Calculated properties

Task: estimate the r2SCAN+rVV10 result for TiCl4 adsorbed on bare Ni(100) (coverage 1.04 per nm², intact).
Answer: min. d(Ti–Ni), adsorbate Ti to surface Ni 2.04 Å, min. d(Cl–Ni), adsorbate Cl to surface Ni 2.34 Å and largest change in Ti-Cl bond length on adsorption 0.289 Å

Task: estimate the r2SCAN+rVV10 result for Ti(NMe2)4 adsorbed on bare NiAl(110) (molecular adsorbate, areal density 1.08 nm⁻²).
Answer: min. d(Ti–Ni), adsorbate Ti to surface Ni 3.12 Å, min. d(N–Al), adsorbate N to surface Al 1.99 Å, largest change in Ti-N bond length on adsorption 0.295 Å, largest change in C-N bond length on adsorption 0.031 Å and largest change in C-H bond length on adsorption -0.012 Å